Simulation summary

trigonal Mn6CN2 (P-31m) | DFT-r2SCAN (remark: doubtful) | VRH shear modulus G 103.2 GPa | VRH-averaged elastic modulus E 259.1 GPa | second-order elastic constant C11 298.5 GPa | second-order elastic constant C12 116.7 GPa | second-order elastic constant C13 105.0 GPa | second-order elastic constant C33 344.3 GPa
tetragonal Cr5Re2 (I4/mmm) | PET-OMat-S (machine-learned potential) | VRH shear modulus G 110.9 GPa | VRH-averaged elastic modulus E 290.3 GPa | second-order elastic constant C11 411.8 GPa | second-order elastic constant C12 135.9 GPa | second-order elastic constant C13 197.9 GPa | second-order elastic constant C33 404.5 GPa
Zr5Si2C3 (R-3m), on the lattice of Zr5Ga2C3 | DFT-r2SCAN | VRH shear modulus G 100.9 GPa | VRH-averaged elastic modulus E 243.2 GPa | second-order elastic constant C11 278.4 GPa | second-order elastic constant C12 65.95 GPa | second-order elastic constant C13 74.82 GPa | second-order elastic constant C33 249.3 GPa
orthorhombic Y2Fe3RuGe4 (C222) | MACE-MPA-0 (machine-learned potential) | VRH shear modulus G 37.66 GPa | VRH-averaged elastic modulus E 99.85 GPa | ν_VRH 0.326 | polycrystalline longitudinal sound velocity 4.439 km s⁻¹ | polycrystalline transverse sound velocity 2.257 km s⁻¹ | Debye characteristic temperature from elastic data 295.5 K
cubic Rb2NaFeBr6 (Fm-3m) | PET-OMat-S (machine-learned potential) (remark: not the ground state) | VRH shear modulus G 7.67 GPa | VRH-averaged elastic modulus E 19.98 GPa | second-order elastic constant C11 29.92 GPa | second-order elastic constant C12 10.32 GPa | second-order elastic constant C44 6.51 GPa | ν_VRH 0.302
RuCo2CuNiAl5 (Amm2) | MACE-MPA-0 (machine-learned potential) | VRH shear modulus G 85.27 GPa | VRH-averaged elastic modulus E 219.9 GPa | ν_VRH 0.289 | polycrystalline longitudinal sound velocity 6.722 km s⁻¹ | polycrystalline transverse sound velocity 3.659 km s⁻¹ | Debye characteristic temperature from elastic data 524.8 K
orthorhombic BaMgS2 (Pmmn) | MACE-MPA-0 (machine-learned potential) | VRH shear modulus G 25.22 GPa | VRH-averaged elastic modulus E 64.91 GPa | ν_VRH 0.287 | polycrystalline longitudinal sound velocity 4.835 km s⁻¹ | polycrystalline transverse sound velocity 2.643 km s⁻¹ | Debye characteristic temperature from elastic data 296.3 K
rhombohedral Mg8SeTe7 (R3m) | MACE-MPA-0 (machine-learned potential) | VRH shear modulus G 12.42 GPa | VRH-averaged elastic modulus E 33.60 GPa | second-order elastic constant C11 58.21 GPa | second-order elastic constant C12 29.75 GPa | second-order elastic constant C13 25.85 GPa | second-order elastic constant C33 62.91 GPa
TiRuCoAl (Pmmm) | PET-OMat-S (machine-learned potential) | VRH shear modulus G 105.1 GPa | VRH-averaged elastic modulus E 266.4 GPa | ν_VRH 0.267 | polycrystalline longitudinal sound velocity 6.699 km s⁻¹ | polycrystalline transverse sound velocity 3.777 km s⁻¹ | Debye characteristic temperature from elastic data 528.9 K
tetragonal Sr4As2O (I4mm) | DFT-PBEsol | VRH shear modulus G 33.99 GPa | VRH-averaged elastic modulus E 83.42 GPa | second-order elastic constant C11 113.1 GPa | second-order elastic constant C12 17.94 GPa | second-order elastic constant C13 26.46 GPa
Nb5MoC3N3 (P3m1) | PET-OMat-S (machine-learned potential) | VRH shear modulus G 169.3 GPa | VRH-averaged elastic modulus E 426.8 GPa | second-order elastic constant C11 517.6 GPa | second-order elastic constant C12 177.1 GPa | second-order elastic constant C13 154.2 GPa | second-order elastic constant C33 675.5 GPa
FrKNaAs (P-3m1) | DFT-PBEsol | VRH shear modulus G 5.38 GPa | VRH-averaged elastic modulus E 12.80 GPa | second-order elastic constant C11 27.96 GPa | second-order elastic constant C12 7.99 GPa | second-order elastic constant C13 3.54 GPa | second-order elastic constant C33 3.81 GPa
rhombohedral TlGaF6 (R-3), at the lattice parameters of InGaF6 | SevenNet-l3i5 (machine-learned potential) | VRH shear modulus G 24.53 GPa | VRH-averaged elastic modulus E 58.53 GPa | second-order elastic constant C11 57.11 GPa | second-order elastic constant C12 -0.31 GPa | second-order elastic constant C13 31.78 GPa | second-order elastic constant C33 78.13 GPa
trigonal AlGeS3 (P-31m), at the lattice parameters of InGeS3 | r²SCAN+D3(BJ) (remark: doubtful: a control may not isolate what it is meant to, or may not be quite as described) | VRH shear modulus G 17.21 GPa | VRH-averaged elastic modulus E 40.94 GPa | second-order elastic constant C11 111.8 GPa | second-order elastic constant C12 28.03 GPa | second-order elastic constant C13 -1.30 GPa | second-order elastic constant C33 14.79 GPa
CaRhBr6 (R-3) | SevenNet-l3i5 (machine-learned potential) | VRH shear modulus G 8.99 GPa | VRH-averaged elastic modulus E 23.73 GPa | second-order elastic constant C11 32.92 GPa | second-order elastic constant C12 13.17 GPa | second-order elastic constant C13 17.89 GPa | second-order elastic constant C33 34.67 GPa
tetragonal HfVMoGa4 (I-4m2) | PET-OMAD-S (machine-learned potential) | VRH shear modulus G 85.22 GPa | VRH-averaged elastic modulus E 213.6 GPa | second-order elastic constant C11 249.3 GPa | second-order elastic constant C12 118.8 GPa | second-order elastic constant C13 75.54 GPa | second-order elastic constant C33 261.5 GPa
trigonal Ga4N2AsSb (P3m1) | MACE-MPA-0 (machine-learned potential) | VRH shear modulus G 18.45 GPa | VRH-averaged elastic modulus E 49.21 GPa | second-order elastic constant C11 83.09 GPa | second-order elastic constant C12 32.51 GPa | second-order elastic constant C13 28.40 GPa | second-order elastic constant C33 99.71 GPa
tetragonal Y2CoPt3Si4 (P-4m2) | SevenNet-0 (machine-learned potential) | VRH shear modulus G 27.45 GPa | VRH-averaged elastic modulus E 77.38 GPa | second-order elastic constant C11 163.8 GPa | second-order elastic constant C12 115.5 GPa | second-order elastic constant C13 135.9 GPa | second-order elastic constant C33 202.9 GPa
BaGeAs2O8 (C2/m) | SevenNet-l3i5 (machine-learned potential) | VRH shear modulus G 38.55 GPa | VRH-averaged elastic modulus E 94.76 GPa | ν_VRH 0.229 | polycrystalline longitudinal sound velocity 4.907 km s⁻¹ | polycrystalline transverse sound velocity 2.909 km s⁻¹ | Debye characteristic temperature from elastic data 390.5 K
trigonal CsRbZnFeH6 (P3m1) | DFT-r2SCAN | VRH shear modulus G 16.69 GPa | VRH-averaged elastic modulus E 41.99 GPa | second-order elastic constant C11 42.14 GPa | second-order elastic constant C12 18.50 GPa | second-order elastic constant C13 1.68 GPa
orthorhombic Mn2Zn3Al3 (Pmmm) | PET-OMat-S (machine-learned potential) | VRH shear modulus G 57.94 GPa | VRH-averaged elastic modulus E 144.6 GPa | ν_VRH 0.248 | polycrystalline longitudinal sound velocity 5.468 km s⁻¹ | polycrystalline transverse sound velocity 3.167 km s⁻¹ | Debye characteristic temperature from elastic data 435.2 K
monoclinic AuSb3O6 (P2/m) | DFT-PBEsol | VRH shear modulus G 24.37 GPa | VRH-averaged elastic modulus E 66.41 GPa | ν_VRH 0.363 | polycrystalline longitudinal sound velocity 3.913 km s⁻¹ | polycrystalline transverse sound velocity 1.816 km s⁻¹ | Debye characteristic temperature from elastic data 248.1 K
monoclinic PbLaFeSnO6 (Pc) | PET-OMat-S (machine-learned potential) (remark: not the ground state) | VRH shear modulus G 62.96 GPa | VRH-averaged elastic modulus E 165.4 GPa | ν_VRH 0.313 | polycrystalline longitudinal sound velocity 5.491 km s⁻¹ | polycrystalline transverse sound velocity 2.863 km s⁻¹ | Debye characteristic temperature from elastic data 402.2 K
trigonal CdZn7S7Se (P3m1) | Stillinger-Weber (force field) | VRH shear modulus G 27.54 GPa | VRH-averaged elastic modulus E 74.21 GPa | second-order elastic constant C11 119.8 GPa | second-order elastic constant C12 61.18 GPa | second-order elastic constant C13 60.50 GPa | second-order elastic constant C33 125.4 GPa
rhombohedral ZnIn2SnO6 (R3) | MACE-MPA-0 (machine-learned potential) | VRH shear modulus G 53.51 GPa | VRH-averaged elastic modulus E 142.4 GPa | second-order elastic constant C11 248.4 GPa | second-order elastic constant C12 126.0 GPa | second-order elastic constant C13 85.32 GPa | second-order elastic constant C33 191.3 GPa
Fe3Co5 (Pmmm) | MACE-MPA-0 (machine-learned potential) | VRH shear modulus G 89.08 GPa | VRH-averaged elastic modulus E 233.3 GPa | ν_VRH 0.309 | polycrystalline longitudinal sound velocity 6.234 km s⁻¹ | polycrystalline transverse sound velocity 3.274 km s⁻¹ | Debye characteristic temperature from elastic data 482.3 K
Ta3W2Ni (Cmmm) | MACE-MPA-0 (machine-learned potential) | VRH shear modulus G 84.14 GPa | VRH-averaged elastic modulus E 226.2 GPa | ν_VRH 0.344 | polycrystalline longitudinal sound velocity 4.644 km s⁻¹ | polycrystalline transverse sound velocity 2.264 km s⁻¹ | Debye characteristic temperature from elastic data 298.4 K
tetragonal ScMnC2 (P4/nmm) | PET-OMat-S (machine-learned potential) | VRH shear modulus G 90.95 GPa | VRH-averaged elastic modulus E 236.7 GPa | second-order elastic constant C11 285.6 GPa | second-order elastic constant C12 147.6 GPa | second-order elastic constant C13 121.2 GPa | second-order elastic constant C33 458.3 GPa
monoclinic Cu2Pd5 (C2/m) | EAM (force field) | VRH shear modulus G 47.84 GPa | VRH-averaged elastic modulus E 131.6 GPa | ν_VRH 0.375 | polycrystalline longitudinal sound velocity 4.636 km s⁻¹ | polycrystalline transverse sound velocity 2.072 km s⁻¹ | Debye characteristic temperature from elastic data 288.5 K
Li2MgCdSb2 (P-4m2) | MACE-MPA-0+D3(BJ) (machine-learned potential) | VRH shear modulus G 19.22 GPa | VRH-averaged elastic modulus E 50.68 GPa | second-order elastic constant C11 77.48 GPa | second-order elastic constant C12 24.27 GPa | second-order elastic constant C13 38.43 GPa | second-order elastic constant C33 62.42 GPa
orthorhombic Au6GaBi (Pmm2) | PET-MAD-S 1.6 (machine-learned potential) (remark: doubtful: it relaxed to a cell whose proportions differ from the given one's by over 8%) | VRH shear modulus G 13.07 GPa | VRH-averaged elastic modulus E 37.47 GPa | ν_VRH 0.433 | polycrystalline longitudinal sound velocity 2.697 km s⁻¹ | polycrystalline transverse sound velocity 0.925 km s⁻¹ | Debye characteristic temperature from elastic data 115.7 K
tetragonal V4Co4Zn3Cu (I4mm) | SevenNet-0 (machine-learned potential) | VRH shear modulus G 39.50 GPa | VRH-averaged elastic modulus E 110.1 GPa | second-order elastic constant C11 264.8 GPa | second-order elastic constant C12 122.6 GPa | second-order elastic constant C13 139.5 GPa | second-order elastic constant C33 229.3 GPa